vdW-DF2 predicts that GaAlBAs3 (space group Imm2) has a calculated width of the largest electronic gap close to EF of 0.911 eV and a calculated E_gap (HOMO-LUMO) of 0.911 eV.
DFT (r2SCAN) gives a neutral S interstitial in Li2CoGeS4 (space group Pc) (32-atom cell) a calculated width of the largest electronic gap close to EF of 0.874 eV and a calculated E_gap (HOMO-LUMO) of 0.874 eV.
DFT (r2SCAN) gives the neutral point defect V_Sn in MgGa2SnO6 (space group P-3m1) (40-atom cell) (remark: doubtful: the moment doesn't fit the electron count, so bands are partly filled on this k-mesh) a calculated width of the largest electronic gap close to EF of 1.640 eV and a calculated E_gap (HOMO-LUMO) of 0.000 eV.
hybrid DFT (HSE06) predicts that Ag2CuPO4 (space group P1) has a calculated width of the largest electronic gap close to EF of 1.593 eV and a calculated E_gap (HOMO-LUMO) of 1.593 eV.
optB88-vdW predicts that a neutral Cl vacancy (site 2 of 3) in TaCl4 (space group C2/m) (40-atom cell) (remark: doubtful: the moment doesn't fit the electron count, so bands are partly filled on this k-mesh) has a calculated width of the largest electronic gap close to EF of 0.988 eV and a calculated E_gap (HOMO-LUMO) of 0.000 eV.
hybrid DFT (HSE06) gives the point defect S_N (next to 4 Ga and 2 Sc) in Sc2Ga2AlN5 (space group C2/m) (1 in 15) a calculated width of the largest electronic gap close to EF of 2.009 eV and a calculated E_gap (HOMO-LUMO) of 0.000 eV.
hybrid DFT (HSE06) gives a neutral C vacancy in CsCuC2 (space group P42/mmc) (32-atom cell) a calculated width of the largest electronic gap close to EF of 2.407 eV, a calculated E_gap (HOMO-LUMO) of 2.407 eV and a total magnetization of the cell of 2 μ_B.
DFT (PBEsol) predicts that the neutral point defect V_Th in ThZrTiO6 (space group Cm) (36-atom cell) (remark: doubtful) has a calculated width of the largest electronic gap close to EF of 2.483 eV.
GAM predicts that the neutral point defect V_Sb (5-fold site) in a sheet of BiSb2GaSe6 (20-atom cell) has a calculated width of the largest electronic gap close to EF of 0.518 eV and a calculated E_gap (HOMO-LUMO) of 0.224 eV.
LDA+U predicts that the point defect Zn_Ta in NiTa2O6 (space group P4_2/mnm) (1 in 8) has a calculated width of the largest electronic gap close to EF of 0.988 eV and a calculated E_gap (HOMO-LUMO) of 0.031 eV.
DFT (PBEsol) gives Sr4OCl6 (space group P6_3mc) a calculated width of the largest electronic gap close to EF of 4.707 eV and a calculated E_gap (HOMO-LUMO) of 4.707 eV.
v2-sregTM gives the point defect Sr_Ca in CaWO4 (space group P2/c) (1 in 4) a calculated width of the largest electronic gap close to EF of 3.552 eV and a calculated E_gap (HOMO-LUMO) of 3.552 eV.
DD-r²SCANH predicts that the point defect Cd_Cu in CaCu2O4 (space group Pmna) (1 in 8) has a calculated width of the largest electronic gap close to EF of 1.753 eV, a calculated E_gap (HOMO-LUMO) of 1.753 eV, a total magnetization of the cell of 1 μ_B and a maximum spin magnetic moment on a single atom of 0.449 μ_B.
DD-PBE0 predicts that the neutral point defect V_Al (4-fold site) in Mg2Al3GaO8 (space group Cm) (56-atom cell) has a calculated width of the largest electronic gap close to EF of 4.020 eV, a calculated E_gap (HOMO-LUMO) of 3.071 eV, a total magnetization of the cell of 3 μ_B and a maximum spin magnetic moment on a single atom of 0.730 μ_B.
DFT (LDA) gives ZrSiC2 (space group P3m1) a calculated width of the largest electronic gap close to EF of 0.830 eV and a calculated E_gap (HOMO-LUMO) of 0.830 eV.
hybrid DFT (HSE06) gives the point defect Zn_In in CuAu-type CuInS2 (25% Zn) a calculated width of the largest electronic gap close to EF of 1.400 eV and a calculated E_gap (HOMO-LUMO) of 0.000 eV. Measurements on undoped CuInS2 (tetragonal, I-42d) find a band gap of 1.5 eV (direct).